- chalcopyrite MgSiN2: r²SCAN density 3.16 g/cm³, energy above competing phases 33 meV/atom, cohesive energy 5.33 eV/atom [expt.: MgSiN2 (Pna21): density = 3.12 g/cm³ (X-ray density, X-ray powder diffraction)]
- PoS2 (space group P-3m1, trigonal): HSE06 computed band gap 1.1 eV
- Ca3P2 (space group Pnma, orthorhombic), start: r²SCAN: G0W0 from r2SCAN least direct gap by G0W0 from r2SCAN 1.88 eV, excess of the least direct gap over the band gap by G0W0 from r2SCAN 0.00 eV
- Ac2Zr3O9 (space group Pmma, orthorhombic): PBE0 computed band gap with spin-orbit coupling 5.92 eV, density 6.91 g/cm³
- Zr2GaSb3 (space group P-4m2): r²SCAN magnetic moment 0.0 μB/atom
- KTlCl2 (space group P4/mmm, tetragonal): r2SCAN+rVV10 lowest optical vibration at Γ 31 cm⁻¹, highest vibration at Γ, with the longitudinal shift 201 cm⁻¹, mean frequency of the polar vibrations 36 cm⁻¹
- HfRe2 (space group Fd-3m, cubic): r²SCAN magnetic moment 0.0 μB/atom
- PbO (space group Pnma): r2SCAN+rVV10 static dielectric constant 35 [expt.: PbO (phase not stated): static permittivity = 26]
- zinc-blende CuCl: HSE06 computed least direct gap 2.44 eV [expt.: band gap = 3.4 eV (zincblende)]
- Pd4HgIn3 (space group P4/mmm, tetragonal): PBEsol magnetic moment 0.0 μB/atom
- NaY(TeO3)2 (space group P21/c): r²SCAN volume 15 Å³/atom
- Ba5Sb2Te5F6 (space group P4mm, tetragonal): rev-vdW-DF2 magnetic moment 0.0 μB/atom
- K2AgSbBr6 (space group Fm-3m): r2SCAN+rVV10 magnetic moment 0.0 μB/atom
- NaLaRhH6 (space group P42/mmc, tetragonal): r2SCAN+rVV10 volume 11 Å³/atom
- AlPN2 (space group Pmn21, orthorhombic): r²SCAN volume 13 Å³/atom
- Cu2Sb (space group P4/nmm): r²SCAN magnetic moment 0.0 μB/atom
- Na2O2 (space group Immm, orthorhombic): r2SCAN+rVV10 density 2.54 g/cm³, energy above competing phases 14 meV/atom, cohesive energy 3.21 eV/atom [expt.: Na2O2 (P-62m): density = 2.55 g/cm³ (293 K)]
- ecandrewsite (ZnTiO3): r2SCAN+rVV10 density 5.24 g/cm³, energy above competing phases -4 meV/atom, cohesive energy 5.74 eV/atom [expt.: density = 5.16 g/cm³]
- CaSn3F8 (space group Ia-3, cubic): HSE06 computed least direct gap 4.67 eV, computed band gap with spin-orbit coupling 4.65 eV
- ZnGeAsP (space group I212121, orthorhombic), start: r²SCAN: G0W0 from r2SCAN least direct gap by G0W0 from r2SCAN 1.66 eV, excess of the least direct gap over the band gap by G0W0 from r2SCAN 0.00 eV
- La3AlB (space group Pm-3m, cubic): r²SCAN magnetic moment 0.0 μB/atom
- VO(OH)2 (space group Cmcm): r2SCAN+D4 magnetic moment 0.0 μB/atom
- Cs2LiRhCl6 (space group P-3m1, trigonal): r2SCAN+rVV10 volume 26 Å³/atom
- Ag4CuI4Br (space group I-4): r²SCAN volume 33 Å³/atom